Formula  Space group  System  Theory  Remark  Result
O vacancy plus N close to the interface between orthorhombic-phase HfO₂(100) and amorphous SiO₂  -  at a depth of 0.3 Å in orthorhombic HfO₂, measured from interface 1  TASK  one site in one model; a metastable level in HSE06; includes a wider rearrangement of the stack; the same calculation in HSE06 missed its lab check  ε(+2/+1) − E_VBM (orthorhombic HfO₂) 1.63 eV; ε(+1/0) − E_VBM (orthorhombic HfO₂) 0.78 eV
interstitial H near the Si(001)/HfO₂ interface  -  0.1 Å into the amorphous HfO2 from interface 2, the lower (001) face of Si against HfO2, bonded to 1 O at charge +1, bonded to 1 H at charge -1, Fermi level at the VBM of Si, against H2 molecules  HISS  one site in one model; its rebonding leaves an atom further out short of a bond; not checked against measurements  formation energy of the defect with charge q = 0 0.79 eV
alpha-Al2O3  R-3c  C on Al's site next to Ge on Al's site, charge +1, spin 1/2, about C3 symmetry, nucleus: Ge with 6 O at 1.85 to 1.93 Å, part of the defect, 3.6 Å from the atom with the most spin  DD-PBE0 on HSE06 geometries  -  ⁷³Ge NQCC (eQV_zz/h) -7.10 MHz; integrated spin magnetization in the atom's Voronoi volume 0.000 electrons
β-Ga2O3  C2/m  Be on Ga's site next to Sn on Ga's site, charge +1, spin 1/2, on the Ga site with 4 O at a mean 1.84 Å and the Ga site with 6 O at a mean 2.00 Å, about Cs symmetry, nucleus: Ga with 6 O at 1.94 to 2.09 Å, 4.18 Å from the atom with the most spin, mean of 2 alike  hybrid DFT (HSE06)  the isotropic part lacks core polarization  gallium-69 hyperfine parameter along the principal axis of weakest coupling -2.82 MHz; gallium-69 hyperfine parameter along the principal axis of second-strongest coupling -3.41 MHz; largest-magnitude principal value of the ⁶⁹Ga hyperfine tensor -3.57 MHz
formation of IrH(C₂H₅)I(PF₃)₃ from IrH(PF₃)₃ and CH₃CH₂I by gas-phase oxidative addition  -  -  transition-state theory with Eckart tunneling on PBE0-D3(BJ)//ωB97X-D3(BJ)  the same calculation in ωB97M-V missed its lab check on rates; may be far slower at low pressure; backside and radical paths weren't searched  log₁₀[k∞(100 °C)/(cm³ molec⁻¹ s⁻¹)] -24.9; log₁₀[k∞(200 °C)/(cm³ molec⁻¹ s⁻¹)] -23.1; log₁₀[k∞(300 °C)/(cm³ molec⁻¹ s⁻¹)] -21.9; log₁₀[k∞(400 °C)/(cm³ molec⁻¹ s⁻¹)] -21.1
otherwise H-covered 3C-SiC(001)-2×1  -  reaction H(g) + NH2* → NH* + H2(g) (abstraction by a radical) at a surface Si atom, a neighbouring Si bears H, 1.52 nm² cell  HSE06-D3(BJ)//r²SCAN+rVV10  not checked against measurements  energy of the separated products relative to the separated reactants 0.09 eV; reaction energy to the adsorbed product state, referenced to the separated reactants, before desorption 0.01 eV; ΔE_des of the gaseous product 0.08 eV
non-crystalline In-Zn oxide of metal composition In:Zn = 1:1  -  O atom (neighbours Zn at 1.93 Å (which has 4 O), Zn at 1.95 Å (4 O), Zn at 2.17 Å (4 O), In at 2.20 Å (5 O); 2.61 Å from the defect) at an O vacancy (charge +2; the missing O was bonded to 1 In and 3 Zn; nearest metals In at 1.9 Å, Zn at 2.2 Å, Zn at 2.6 Å, Zn at 3.0 Å and Zn at 3.3 Å), broadening of 1 eV, energy axis shifted so the ZnO peak matches experiment  r²SCAN with a full core hole  such values missed their lab check; a learned potential made the glass; includes a lasting rearrangement of the glass  oxygen K-edge XAS onset (0.25 Mb cross-section threshold) 531.66 eV; O K-edge XAS centroid (528–548 eV) 538.51 eV; position of the 1st of 4 absorption peaks at the O K edge 534.8 eV; O K-edge absorption peak energy (2nd of 4 peaks) 537.3 eV; O K-edge photoabsorption peak location (no. 3 of 4) 543.2 eV; E_peak (O K-edge XAS, peak 4 of 4) 546.3 eV
non-crystalline Ga-Zn oxide of metal composition Ga:Zn = 2:1  -  Zn atom (bonded to 4 O; 2.93 Å from the defect) at interstitial H (charge +1; as a hydroxyl; nearest metals Ga at 2.5 Å, Ga at 2.6 Å, Ga at 2.7 Å, Zn at 2.9 Å and Ga at 2.9 Å)  HSE06 on r²SCAN geometries  such values missed their lab check; a learned potential made the glass; includes a lasting rearrangement of the glass  ⁶⁷Zn NQCC (C_Q) -28.6 MHz
beta-N₄Si₃  -  germanium–hafnium defect pair (Ge_Si–Hf_Si), charge -1, spin 1/2, about C1 symmetry, nucleus: Hf with 5 N at 2.00 to 2.66 Å, part of the defect and with the most spin  DD-PBE0 on HSE06 geometries  this charge is never the stable one  integrated spin magnetization in the atom's Voronoi volume 0.376 electrons
gaseous Co(EtCp)  -  name: (ethylcyclopentadienyl)cobalt  G0W0@ωB97X-D3(BJ)//ωB97X-D3(BJ)  not checked against measurements  binding energy of occupied level 1 counted down from the HOMO, degenerate levels counted once 6.5 eV; binding energy of occupied level 2 counted down from the HOMO, degenerate levels counted once 7.1 eV; binding energy of occupied level 3 counted down from the HOMO, degenerate levels counted once 7.5 eV; binding energy of occupied level 4 counted down from the HOMO, degenerate levels counted once 8.1 eV; binding energy of occupied level 5 counted down from the HOMO, degenerate levels counted once 8.2 eV; binding energy of occupied level 6 counted down from the HOMO, degenerate levels counted once 8.5 eV
wurtzite AlN  P63mc  Hf on Al's site next to a vacancy of N, charge -2, atom: Al with 3 N at 1.97 to 1.98 Å, 1.8 Å from the defect  PBEsol ΔSCF on r²SCAN geometries  such values missed their lab check, which had only other elements  ΔEB(Al 2p) relative to the perfect crystal -1.94 eV
h-BN  P6₃/mmc  boron–nitrogen defect pair (B_N–N_B), at the measured lattice, charge 0, C1 but nearly Cs symmetry, atom: the defect's N, with 2 B and 1 N as neighbours  DFT (r2SCAN)  -  largest principal self-force constant with all other atoms frozen 87.0 eV/Å²; intermediate principal value of the onsite force-constant tensor Φii (all other atoms clamped) 39.1 eV/Å²; on-site force constant along the softest direction (all other atoms fixed) 6.62 eV/Å²
Cu  Fm3̄m  substitutional-interstitial Mn-B pair (Mn on the Cu site), cell with 108 lattice sites, defect–defect distance 4.07 Å, 1 bridging host atom, B 6-fold coordinated to Cu  DFT (r2SCAN)  not checked against measurements; the lone B has another site of nearly the same energy  binding energy (positive for attraction) -0.009 eV
homogeneous gas reaction in which RhCl₃ and SiH₂Cl₂ swap ligands to yield RhHCl₂ and SiHCl₃  -  -  ωB97M-V//ωB97X-D3(BJ)  not checked against measurements; a ground state's spin is unsure  ΔH‡ (298 K, singlet path, vs. separated reactants) -71.3 kJ/mol
dangling bond on Si bonded to two C and one O, near the interface between SiO₂ and the underlying 3C-SiC(001)  -  0.8 Å into the 3C-SiC from interface 1, total charge 0, reaction: Si• + H2O → Si-OH + H  LC-ωPBE  one path at one site in one model; the bonds that change differ from those named; the products have a lower arrangement; not checked against measurements  reaction energy 1.58 eV
non-crystalline Na₂Si₂O₅  -  reaction Si-O + HF → Si-F + H-O of one molecule with one Si-O bond, at the saddle point for breaking a typical 1.67 Å bond between the Si under attack (4 O neighbors) and the leaving O (2 Si neighbors, bond angle 128°)  r²SCAN+rVV10  a learned potential made the glass; other bonds change too; the highest of 2 saddles  Bader effective charge of the Si being attacked 3.23 e; leaving O Bader charge -1.48 e; net Bader charge on the reacting molecule's F -0.88 e; Bader charge of the transferred hydrogen 0.65 e
O vacancy near the interface in HfO₂/SiO₂/Si(001)  -  0.1 Å into the amorphous HfO2 from interface 3, the second interface of SiO2 with HfO2, at a site bonded to 2 Hf + 1 Si, Fermi level at the VBM of Si, against O2 molecules  DFT (r2SCAN)  one site in one model; a lower structure may be missing; not checked against measurements  formation energy of the defect with charge q = +2 6.09 eV
homogeneous gas reaction in which RhCl₃ and SiH₂I₂ swap ligands to yield RhCl₂I and SiH₂ClI  -  -  PW6B95-D3(BJ)//ωB97X-D3(BJ)  not checked against measurements; a ground state's spin is unsure  ΔH‡ (298 K, singlet path, vs. separated reactants) -70.5 kJ/mol
Sn on Ga's site with added H near the interface of amorphous SiO2 on β-Ga2O3(-201)  -  2.6 Å into the β-Ga2O3 from interface 1  DFT (r2SCAN)  one site in one model; not checked against measurements  binding energy (positive if bound) relative to a free H atom (Fermi level at the VBM of β-Ga2O3) 4.24 eV; binding energy (positive if bound) relative to a free H atom (Fermi level at mid-gap of β-Ga2O3) 2.73 eV
uncoated ZrN(100) substrate  -  ordered monolayer of the carboxylic acid C13H26O2 (R-COOH → RCOO* + ½ H2, R = dodecyl), molecular coverage 4.77 nm⁻², 1 per periodic cell  optB88-vdW on rev-vdW-DF2 geometries  not checked against measurements; noisy by about 0.05 eV  WF of the uncoated surface 2.71 eV
non-crystalline In–Ga–Zn oxide with [In]:[Ga]:[Zn] = 4:1:1  -  O atom (neighbours Ga at 1.89 Å (which has 5 O), In at 2.27 Å (5 O), In at 2.28 Å (6 O), In at 2.34 Å (7 O)), pristine, quenched model 6, 1 eV broadening, energies calibrated against the measured ZnO peak  LAK with a full core hole on r²SCAN geometries  not checked against measurements; a learned potential made the glass  X-ray absorption cross-section σ at O K-edge peak 1 of 2 1.10 Mb; cross section at the 2nd of 2 maxima in the O K-edge NEXAFS 0.80 Mb
ferroelectric orthorhombic HfO₂  -  magnesium–vacancy defect pair (Mg_Hf–V_O), charge +1, spin 1/2, on the O site with 3 Hf at a mean 2.10 Å, about C1 symmetry, nucleus: O with 3 Hf at 2.04 to 2.23 Å, 2.56 Å from the atom with the most spin  DD-PBE0 on HSE06 geometries  this charge is never the stable one; the electron may be partly the host's own  a_iso(¹⁷O) -14.3 MHz; anisotropic part b of the ¹⁷O hyperfine interaction (A∥ = a_iso + 2b) -15.5 MHz; ¹⁷O CQ 2.06 MHz; integrated spin magnetization in the atom's Voronoi volume 0.089 electrons
gaseous SeH(OSiMe3)  -  name: hydrido(trimethylsiloxo)selenium  ωB97M-V without VV10//ωB97X-D3(BJ)  not checked against measurements  rotationally averaged electronic polarisability in the static limit 14.0 Å3
single arsenic vacancy near the interface of fully strained In₀.₅Al₀.₅As on (001)-oriented In₀.₅Ga₀.₅As  -  8.1 Å into In₀.₅Al₀.₅As from interface no. 2, site having 2 Al and 2 In atoms as bonding partners  DFT (r2SCAN)  one site in one model; one charge is only metastable; the same calculation in HSE06 missed its lab check  Et − Ev (+1/0), In₀.₅Ga₀.₅As 0.58 eV; Et − Ev (+1/-1), In₀.₅Ga₀.₅As 0.53 eV; Et − Ev (0/-1), In₀.₅Ga₀.₅As 0.47 eV